Computed values

Au7Pt [I4/mmm] was studied in LDA, where its density of electronic states g(E) within roughly 0.2 eV on either side of the Fermi level equals 0.320 states/eV per atom.
rhombohedral MgRu4Ti3 [No. 166] was studied in WC, where its density of electronic states g(E) within roughly 0.2 eV on either side of the Fermi level equals 0.680 states/eV per atom.
Within PBEsol, cubic CuTi3 [No. 221] (biaxially strained by +1% in the (110) plane) is found to have a density of electronic states g(E) within roughly 0.2 eV on either side of the Fermi level of 1.640 states/eV per atom, a mean Fermi speed of 1.640 10⁵ m/s and an E(ε) − E(0) of 0.429 meV/atom.
Within r²SCAN+rVV10, orthorhombic CoFeIP [No. 25] is found to have a density of electronic states g(E) within roughly 0.2 eV on either side of the Fermi level of 0.515 states/eV per atom and a mean Fermi speed of 3.200 10⁵ m/s.
orthorhombic B4Cr3 [No. 71] (under 8 GPa pressure) was studied in r2SCAN, where its density of electronic states g(E) within roughly 0.2 eV on either side of the Fermi level equals 0.578 states/eV per atom.
Within PBEsol, hexagonal Ge2Ir3Nb3Si [No. 189] (remark: doubtful: the average over energy may be far from the value at the Fermi level itself, and can even change the other way) is found to have a density of electronic states g(E) within roughly 0.2 eV on either side of the Fermi level of 0.924 states/eV per atom.
Within PBEsol, Sn4GeSi3 [Cm] (+1.6% biaxial strain in the (001) plane) is found to have a density of electronic states g(E) within roughly 0.2 eV on either side of the Fermi level of 0.069 states/eV per atom, an E(ε) − E(0) of 4.167 meV/atom and a ⟨σ_∥⟩ (tension positive) of 1.592 GPa.
trigonal Fe5Sn [No. 164] (biaxially strained by -4.5% in the (0001) plane) was studied in WC, where its density of electronic states g(E) within roughly 0.2 eV on either side of the Fermi level equals 0.785 states/eV per atom, its spin polarisation near the Fermi level equals -21.39 % and its maximum local spin moment equals 2.328 μ_B.
Within r2SCAN, an ultrathin sheet of Mo2ReS8W (uniaxial ε = +1% along the shortest lattice translation) is found to have a density of electronic states g(E) within roughly 0.2 eV on either side of the Fermi level of 0.246 states/eV per atom, an E(ε) − E(0) of 0.844 meV/atom and an in-plane uniaxial stress (+ tensile, − compressive) of 1.087 N/m.
Within r2SCAN, tetragonal Hf4In3W [No. 123] is found to have a density of electronic states g(E) within roughly 0.2 eV on either side of the Fermi level of 0.653 states/eV per atom.
Within HSE06, monoclinic Co2Ge4Nb3 [No. 12] (constrained to the Co2Hf3Ge4 lattice) is found to have a density of electronic states g(E) within roughly 0.2 eV on either side of the Fermi level of 0.404 states/eV per atom, a spin polarisation near the Fermi level of 10.28 % and a maximum local spin moment of 1.306 μ_B.
Within PBEsol, B2 neptunium monoselenide is found to have a density of electronic states g(E) within roughly 0.2 eV on either side of the Fermi level of 2.715 states/eV per atom, a mean Fermi speed of 1.317 10⁵ m/s, a spin polarisation near the Fermi level of 86.88 %, a Voigt–Reuss–Hill shear modulus of 50.06 GPa, a Young's modulus (Voigt–Reuss–Hill average) of 127.7 GPa and an elastic stiffness constant C11 of 155.6 GPa.
tetragonal InMnNi6 [No. 123] (constrained to the MnPd6In lattice) was studied in WC, where its density of electronic states g(E) within roughly 0.2 eV on either side of the Fermi level equals 1.151 states/eV per atom, its spin polarisation near the Fermi level equals -41.77 % and its maximum local spin moment equals 3.455 μ_B.
tetragonal niobium(IV) oxide (NbO2) [No. 141] was studied in LDA, where its density of electronic states g(E) within roughly 0.2 eV on either side of the Fermi level equals 0.248 states/eV per atom and its structural energy difference relative to the I41/a form equals 25.37 meV/atom.
tetragonal Ni4Ta3 [No. 139] (biaxially strained by -0.8% in the (110) plane) was studied in HSE06, where its density of electronic states g(E) within roughly 0.2 eV on either side of the Fermi level equals 0.342 states/eV per atom.
orthorhombic Ga2Ir2MgNiZr3 [No. 38] was studied in SOGGA, where its density of electronic states g(E) within roughly 0.2 eV on either side of the Fermi level equals 0.581 states/eV per atom.